When rhombohedral RhRuF<sub>6</sub> [R-3] is calculated with r2SCAN, the B<sub>0</sub> is 60 GPa. When triclinic La₆NiRhIn₂ [#2] is calculated with r2SCAN, the B<sub>0</sub> is 45 GPa. When Pd3PtIn4 [R-3m] is calculated with r2SCAN, the B<sub>0</sub> is 139 GPa. We ran r2SCAN on tetragonal SrPdSn<sub>2</sub>Ge [I4mm] and found that its B<sub>0</sub> is 68 GPa. When MgGe(SO4)3 [R3c] is calculated with r2SCAN, the B<sub>0</sub> is 77 GPa. We ran r2SCAN on orthorhombic Na<sub>2</sub>Al<sub>2</sub>Si<sub>3</sub>O<sub>10</sub>·2H<sub>2</sub>O [Fdd2] and found that its B<sub>0</sub> is 54 GPa. Experiment gives it a bulk modulus of 46.6 GPa (natrolite, isotropic polycrystalline average). We ran r2SCAN on VCrAs2 [Pmc21] and found that its B<sub>0</sub> is 95 GPa. When monoclinic La<sub>4</sub>Rh<sub>4</sub>O<sub>11</sub> [Pm] is calculated with r2SCAN, the B<sub>0</sub> is 171 GPa. When tetragonal Pt [I4/mmm] is calculated with r2SCAN, the B<sub>0</sub> is 266 GPa. Measurements on Pt (Fm-3m) find a bulk modulus of 278.3 GPa (300 K). We ran r2SCAN on orthorhombic Zr<sub>5</sub>Sn [Cmmm] and found that its B<sub>0</sub> is 98 GPa. When triclinic CuS<sub>2</sub>O<sub>7</sub> [P-1] is calculated with r2SCAN, the B<sub>0</sub> is 38 GPa. When cubic Au<sub>4</sub>Al [P2<sub>1</sub>3] is calculated with r2SCAN, the B<sub>0</sub> is 143 GPa. We ran r2SCAN+rVV10 on LaMnSb2 [P4/nmm] and found that its B<sub>0</sub> is 66 GPa. We ran r2SCAN on tetragonal Sc<sub>4</sub>FePd<sub>3</sub> [P4/mmm] and found that its B<sub>0</sub> is 100 GPa. We ran r2SCAN+rVV10 on orthorhombic CoTaTe<sub>4</sub> [Pmn2<sub>1</sub>] and found that its B<sub>0</sub> is 37 GPa. When tetragonal Sr<sub>2</sub>Au<sub>3</sub>InAl<sub>4</sub> [P-4m2] is calculated with r2SCAN, the B<sub>0</sub> is 76 GPa. When tetragonal Ta<sub>2</sub>NbPt [P4<sub>2</sub>/mmc] is calculated with r2SCAN, the B<sub>0</sub> is 232 GPa. We ran r2SCAN on rhombohedral CaAu<sub>8</sub>Bi<sub>3</sub> [R3m] and found that its B<sub>0</sub> is 101 GPa. We ran r2SCAN on Mo5B2As [I4/mcm] and found that its B<sub>0</sub> is 270 GPa. We ran r2SCAN on tetragonal YPt<sub>6</sub>Ga [P4/mmm] and found that its B<sub>0</sub> is 208 GPa. When rhombohedral ordered Sr<sub>0.5</sub>Ca<sub>0.5</sub>Zn [R3m] is calculated with r2SCAN, the B<sub>0</sub> is 22 GPa. When trigonal CaLa<sub>2</sub>In<sub>3</sub> [P-3m1] is calculated with r2SCAN, the B<sub>0</sub> is 47 GPa. We ran r2SCAN on tetragonal Fe<sub>3</sub>Ni<sub>4</sub>Ga [I4/mmm] and found that its B<sub>0</sub> is 187 GPa. We ran r2SCAN on orthorhombic CaLaAuSi₃ [#69] and found that its B<sub>0</sub> is 87 GPa.